Q: What does HSEsol give for Ge2Sb2SeTe4(010) surface (#8) (8.9 Å film) (remark: doubtful: it includes the strain energy of another functional's geometry)?
A: The surface energy γ is 0.22 J/m².

Q: What does r²SCAN give for VCrFeSi(110) surface (#216) (4.0 Å film) (remark: doubtful)?
A: The surface energy γ is 2.07 J/m².

Q: What does HSE12s give for InP(100) surface (#136) (7.2 Å film) (remark: doubtful: it includes the strain energy of another functional's geometry)?
A: The surface energy γ is 0.46 J/m².
In the lab, InP (F-43m) shows a surface energy of 0.86 J/m² (single crystal, (110) face, indentation bend fracture).

Q: What does MACE-MPA-0 (machine-learned potential) give for the (10-10) surface of Sc6WSb2 (P-62m) (13.1 Å film)?
A: The surface energy γ is 0.94 J/m².